1. langasite-type Pb₃Mn₃TeO₁₄P₂: r²SCAN+U (remark: the magnetic order is undecided) maximum local magnetic moment 4.06 μB, saturation magnetisation μ_0M_s 0.17 T, energy of the lowest non-ferromagnetic order relative to the ferromagnetic state -3 meV per magnetic atom
2. Al₅Mn₆Ti [Immm, #71]: r²SCAN+DMFT at 600 K with a fixed double counting, paramagnetic charge gap of the paramagnetic DMFT solution 0.0 eV, maximum DMFT instantaneous local moment √⟨m_z²⟩ 2.72 μB, largest long-lived local moment of the paramagnet along a single axis from dynamical mean-field theory 2.17 μB
3. SrSiO3 [P-1]: DD-RSH-CAM with spin-orbit coupling calculated excess of the smallest direct bandgap over the fundamental bandgap at the DD-RSH-CAM level 0.00 eV
4. Bi₃Sc₄Se [Cmmm, #65]: the RPA on the bulk modulus (on r²SCAN's orbitals) RPA bulk modulus 69.2 GPa